Simulation summary

With PBEsol, we obtain for ordered Sn0.2Si0.8 (#74) an electronic DOS in a window of about ±0.2 eV centered on the Fermi energy of 0.162 states/eV per atom, a Voigt–Reuss–Hill shear modulus of 38.05 GPa, an E_Hill of 98.48 GPa, a Poisson's ratio ν_H in the Hill approximation of 0.294, a H_V (empirical estimate) of 5.745 GPa and a longitudinal wave speed c_L in a polycrystal of 6.176 km s⁻¹.
Calculations on PbGe2Si2 (#160) (lattice fixed to that of SnGe2Si2) with r2SCAN-L yield an electronic DOS in a window of about ±0.2 eV centered on the Fermi energy of 0.050 states/eV per atom.
Calculations on FeRhTa (#194) with HSE06 yield an electronic DOS in a window of about ±0.2 eV centered on the Fermi energy of 0.255 states/eV per atom, a Voigt–Reuss–Hill shear modulus of 131.8 GPa, an E_Hill of 341.1 GPa, an elastic stiffness constant C11 of 517.5 GPa, an elastic stiffness constant C12 of 212.9 GPa and an elastic stiffness constant C13 of 118.9 GPa.
With PBEsol, we obtain for AgMgCa (#107) (remark: doubtful) an electronic DOS in a window of about ±0.2 eV centered on the Fermi energy of 0.532 states/eV per atom.
With LDA, we obtain for Zr3Zn2In (P4/mmm) an electronic DOS in a window of about ±0.2 eV centered on the Fermi energy of 0.839 states/eV per atom.
With HSE06, we obtain for AuNi4 (#12) (lattice fixed to that of Pt4Au) an electronic DOS in a window of about ±0.2 eV centered on the Fermi energy of 0.328 states/eV per atom, a spin polarization near the Fermi level of -21.05 % and a maximum local spin moment of 1.025 μB.
With vdW-DF-cx, we obtain for Mo2Ag2Cu (I4mm) (+1.6% uniaxial strain along [001]) an electronic DOS in a window of about ±0.2 eV centered on the Fermi energy of 0.699 states/eV per atom, an E_strained − E_unstrained of 1.847 meV per atom and an applied uniaxial stress (σ > 0 for tension) of 2.151 GPa.
With r²SCAN, we obtain for TiTa (Imma) an electronic DOS in a window of about ±0.2 eV centered on the Fermi energy of 1.753 states/eV per atom, a mean carrier speed at the Fermi energy of 2.968 10⁵ m/s, an orientationally averaged unscreened plasma frequency of 5.553 eV and a direction-averaged ρλ of 6.033 10⁻¹⁶ Ω m².
With r²SCAN, we obtain for GaCu2Mg (#123) an electronic DOS in a window of about ±0.2 eV centered on the Fermi energy of 0.242 states/eV per atom and a mean carrier speed at the Fermi energy of 11.28 10⁵ m/s.
With PBEsol, we obtain for cobalt monoboride (#62) (biaxially strained by +3% in the (010) plane) an electronic DOS in a window of about ±0.2 eV centered on the Fermi energy of 0.315 states/eV per atom, an E_strained − E_unstrained of 20.28 meV per atom and a mean in-plane stress (negative in compression) of 13.54 GPa.
With rMS-RPBEl, we obtain for CoZr5 (#123) (+1.5% [100]/[001] shear strain) an electronic DOS in a window of about ±0.2 eV centered on the Fermi energy of 1.124 states/eV per atom.
Calculations on Pd4CuIn (P3m1) (on the lattice of Ag4CuIn) with HSE06 yield an electronic DOS in a window of about ±0.2 eV centered on the Fermi energy of 0.495 states/eV per atom, a spin polarization near the Fermi level of -34.91 % and a maximum local spin moment of 0.462 μB.
Calculations on GaNi2Ca (#166) with PBEsol yield an electronic DOS in a window of about ±0.2 eV centered on the Fermi energy of 0.628 states/eV per atom, a mean carrier speed at the Fermi energy of 4.446 10⁵ m/s, a Voigt–Reuss–Hill shear modulus of 33.46 GPa, an E_Hill of 87.39 GPa, an elastic stiffness constant C11 of 185.1 GPa and an elastic stiffness constant C12 of 82.64 GPa.
With HISS, we obtain for MoW2TaAs4 (#25) an electronic DOS in a window of about ±0.2 eV centered on the Fermi energy of 0.401 states/eV per atom.
With SCAN+rVV10, we obtain for AlInYLa (#216) an electronic DOS in a window of about ±0.2 eV centered on the Fermi energy of 0.432 states/eV per atom and a mean carrier speed at the Fermi energy of 5.296 10⁵ m/s.
With PBEsol, we obtain for Ti4C2GeZn (P-6m2) an electronic DOS in a window of about ±0.2 eV centered on the Fermi energy of 0.509 states/eV per atom, a Voigt–Reuss–Hill shear modulus of 96.58 GPa, an E_Hill of 238.1 GPa, an elastic stiffness constant C11 of 304.1 GPa, an elastic stiffness constant C12 of 84.98 GPa and an elastic stiffness constant C13 of 73.57 GPa.
Calculations on AgIrLa2 (#123) with PBEsol yield an electronic DOS in a window of about ±0.2 eV centered on the Fermi energy of 0.771 states/eV per atom, a mean carrier speed at the Fermi energy of 5.533 10⁵ m/s, a Voigt–Reuss–Hill shear modulus of 23.45 GPa, an E_Hill of 64.43 GPa, an elastic stiffness constant C11 of 119.1 GPa and an elastic stiffness constant C12 of 59.73 GPa.
Calculations on Zn2CaSiAs (#107) with r2SCAN+rVV10 yield an electronic DOS in a window of about ±0.2 eV centered on the Fermi energy of 0.302 states/eV per atom.
Calculations on ScTiAuGa (P4mm) (on the lattice of ScTiIrGa) with r²SCAN yield an electronic DOS in a window of about ±0.2 eV centered on the Fermi energy of 0.826 states/eV per atom, a mean carrier speed at the Fermi energy of 3.074 10⁵ m/s, an orientationally averaged unscreened plasma frequency of 3.940 eV, an in-plane Drude plasma frequency of 4.262 eV, a Drude plasma frequency for light polarized along c of 3.199 eV and a direction-averaged ρλ of 12.00 10⁻¹⁶ Ω m².
With r2SCAN+rVV10, we obtain for V2HfS3Se3 (#156) an electronic DOS in a window of about ±0.2 eV centered on the Fermi energy of 0.387 states/eV per atom, a spin polarization near the Fermi level of 81.49 % and a maximum local spin moment of 1.348 μB.
Calculations on In4CuSb (#12) with PBEsol yield an electronic DOS in a window of about ±0.2 eV centered on the Fermi energy of 0.425 states/eV per atom, a Voigt–Reuss–Hill shear modulus of 11.90 GPa, an E_Hill of 33.02 GPa, an orientationally averaged unscreened plasma frequency of 7.032 eV, a direction-averaged ρλ of 11.08 10⁻¹⁶ Ω m² and a Poisson's ratio ν_H in the Hill approximation of 0.387.
With r²SCAN, we obtain for Mo3HfC2N2 (#156) an electronic DOS in a window of about ±0.2 eV centered on the Fermi energy of 0.347 states/eV per atom.
With PBEsol+SOC, we obtain for CoPt3Fe2 (#12) an electronic DOS in a window of about ±0.2 eV centered on the Fermi energy of 0.866 states/eV per atom, a maximum local spin moment of 3.026 μB and a largest magnitude of the atomic orbital moment μ_L of 0.077 μB.
Calculations on HfRhNiZn (I-4m2) with SCAN yield an electronic DOS in a window of about ±0.2 eV centered on the Fermi energy of 0.305 states/eV per atom and a mean carrier speed at the Fermi energy of 6.382 10⁵ m/s.
Calculations on B2 CoFe (Pm-3m) with HSE06 yield an electronic DOS in a window of about ±0.2 eV centered on the Fermi energy of 0.129 states/eV per atom, a spin polarization near the Fermi level of 78.35 % and a maximum local spin moment of 3.337 μB. In experiments on it, the ordered moment is 3.05 μB (ordered CsCl type, for Fe, approximate).
Calculations on NbIn3 (I4/mmm) with SCAN yield an electronic DOS in a window of about ±0.2 eV centered on the Fermi energy of 0.168 states/eV per atom and a mean carrier speed at the Fermi energy of 3.105 10⁵ m/s.
With r2SCAN-L, we obtain for HfW2N (Cmmm) an electronic DOS in a window of about ±0.2 eV centered on the Fermi energy of 0.693 states/eV per atom and a mean carrier speed at the Fermi energy of 3.443 10⁵ m/s.
Calculations on RuB2-type osmium diboride (at 6 GPa) with rMS-RPBEl yield an electronic DOS in a window of about ±0.2 eV centered on the Fermi energy of 0.198 states/eV per atom.
Calculations on Al2Ti (#191) with PBEsol+SOC yield an electronic DOS in a window of about ±0.2 eV centered on the Fermi energy of 1.028 states/eV per atom.
With HSE06, we obtain for Co2MnLu2 (#71) (remark: doubtful: it relaxed to a cell whose proportions differ from the given one's by over 8%) an electronic DOS in a window of about ±0.2 eV centered on the Fermi energy of 0.396 states/eV per atom, a spin polarization near the Fermi level of 18.69 % and a maximum local spin moment of 4.144 μB.
Calculations on LaRuP (P63/mmc) with r²SCAN (remark: doubtful: the average over energy may be far from the value at the Fermi level itself, and can even change the other way) yield an electronic DOS in a window of about ±0.2 eV centered on the Fermi energy of 0.872 states/eV per atom.
With BEEF-vdW, we obtain for GaMg3La4 (#166) an electronic DOS in a window of about ±0.2 eV centered on the Fermi energy of 1.143 states/eV per atom.